## ordered GaAs₀.₅Sb₀.₅ [P2₁, #4], (001)-oriented surface, film 10.9 angstroms in thickness
WC results
remark: doubtful: it includes the strain energy of another functional's geometry
surface energy: 0.52 J/m2

## Y₃PdAg₂ [P3̄m1, #164], point defect Pt_Pd, substituted fraction x = 1/6
PET-OMAD-S (machine-learned potential) results
substitution energy: -0.79 eV

## Ni₃In₄ [C2/m, #12], (001)-oriented surface, film 14.7 angstroms in thickness
HSE results
calculated band gap: 0.00 eV

## SrIr₂Si₂ [P4/nmm, #129], (100)-oriented surface, film 4.1 angstroms in thickness
SCAN+rVV10 results
remark: doubtful: it includes the strain energy of another functional's geometry
surface energy: 1.61 J/m2

## Sr2Au3Bi [Fmmm], neutral Au vacancy (site 2 of 2), 36-atom cell, from the pure elements
BEEF-vdW results
remark: doubtful: it includes the strain energy of another functional's geometry
defect formation energy: 0.76 eV

## Rb₂PoCl₆ [I4/m, #87]
GGA-PBEsol results
elastic constant C33: 14.36 GPa
elastic constant C44: 2.57 GPa
Poisson's ratio (Hill average): 0.344
longitudinal speed of sound in a polycrystal: 2.040 km/s
transverse speed of sound in a polycrystal: 0.996 km/s
elastic Debye temperature: 106.3 K

## Ga₆Al₂As₇Sb [Cm, #8]
PET-OMAD-S (machine-learned potential) results
volume: 23.5 Å³/atom

## MgYZn₂In [F222, #22]
MACE-MPA-0 (machine-learned potential) results
volume: 21.3 Å³/atom

## CrB-type NbB, point defect Ga_B, substituted fraction x = 1/14
GGA-PBEsol results
remark: doubtful: two programs disagree under PBEsol
substitution energy: 2.43 eV

## Ag₅Se₄ [I4/m, #87], point defect Cu_Ag (6-fold site), substituted fraction x = 1/15
GGA-PBEsol results
substitution energy: -0.15 eV

## GaTaO₄ [Pbcn, #60], (010)-oriented surface, film 5.8 angstroms in thickness
r²SCAN+D3(BJ) results
surface energy: 0.93 J/m2

## RbSr2BiO5 [Immm], (100) surface, 8.5 Å film
r²SCAN+D3(BJ) results
surface energy: 0.86 J/m2

## Y₂ZnAl [Amm2, #38], point defect Li_Zn, substituted fraction x = 1/6
r²SCAN results
substitution energy: 1.09 eV

## CaRhBi2 [P4/nmm]
LDA results
density of states within about 0.2 eV of the Fermi level: 0.714 states/eV per atom

## CoPt₂Cu [R3m, #160]
GGA-PBEsol results
bulk modulus: 238 GPa

## In5GaP4As2 [P-4m2], Ge substituting for P (next to 4 In), 1 in 8
r²SCAN results
lattice constant a: 4.148 Å
lattice constant c: 18.06 Å
mean distance from the doped site to its 4 nearest neighbours: 2.610 Å
change in volume per atom: 0.983 %